vdW-DF2 predicts that AlMe2Cl on the (110) face of bare W (associative (non-dissociative) adsorption at 0.88 nm⁻²) (remark: at best metastable, as a reacted form is lower in r2SCAN+rVV10) has a shortest interfacial Cl-W bond, adsorbate Cl to substrate W of 2.62 Å.

rev-vdW-DF2 gives HCl on the unpassivated, W-terminated (0001) surface of WC (associative (non-dissociative) adsorption at 1.14 nm⁻²) (remark: at best metastable, as a reacted form is lower in r2SCAN+rVV10) a shortest interfacial Cl-W bond, adsorbate Cl to substrate W of 2.68 Å.